Compound; Space group; Case; Theory; Remark; Substitutional energy [eV]
hcp Zn; -; Cd_Zn center, 1 out of 36; optB88-vdW; doubtful: it includes the strain energy of another functional's geometry; 1.5
LaCoCuSi2 (lanthanum cobalt copper silicide); No. 119; Ni_Co center, 1 out of 5; PET-OMat-S (machine-learned potential); -; -0.5
TiZrCN; R3m; Hf substituting for Zr, 1 in 7; rev-vdW-DF2; doubtful: it includes the strain energy of another functional's geometry; -0.2
WMoS2Se2; No. 156; P_Se center (next to 3 Mo), 1 out of 8; PBE+D3(BJ); -; 1.2
ScAlO3 (scandium aluminum oxide); No. 155; Ti_Sc center, 1 out of 8; DFT (r2SCAN); doubtful: it includes the strain energy of another functional's geometry; 1.7
Co3PtSi4 (cobalt platinum silicide); No. 146; Zn_Co center, 1 out of 12; DFT (r2SCAN); doubtful: it includes the strain energy of another functional's geometry; 2.4
Pd2Ge (palladium germanide); No. 157; Ga_Ge center (site 1 of 2), 1 out of 9; PET-MAD-S 1.6 (machine-learned potential); -; -0.3
Ge6Si; No. 1; Sb_Ge center (site 1 of 12), 1 out of 24; optB88-vdW; doubtful: it includes the strain energy of another functional's geometry; 0.6
YScIn2N4 (yttrium scandium indium nitride); No. 166; Ga_Sc center, 1 out of 4; r²SCAN+SOC; doubtful: it includes the strain energy of another functional's geometry; 4.6
Hf2S (hafnium sulfide); No. 194; Br_S center, 1 out of 8; DFT-PBE; -; 2.5
Zr3Cu4Si2 (zirconium copper silicide); No. 157; Al_Si center, 1 out of 6; DFT-PBE; -; 1.1
HfZrO4 (hafnium zirconium oxide); No. 115; N_O center (next to 2 Zr), 1 out of 16; DFT-PBE; -; 5.5
MgZn2O3 (magnesium zinc oxide); No. 146; In_Zn center (site 2 of 2), 1 out of 8; DFT (r2SCAN); -; 1.4
KBr; R-3m; Se substituting for Br, under -2.4% of biaxial strain in the (111) plane, 1 in 16; DFT-PBE; -; 3.0
TiHfCN; I-4m2; Mo substituting for Ti, 1 in 8; PET-OMAD-S (machine-learned potential); -; 2.4
BaSrTi2O6; R3m; F substituting for O (5-fold site), 1 in 18; SevenNet-0 (machine-learned potential); -; -0.6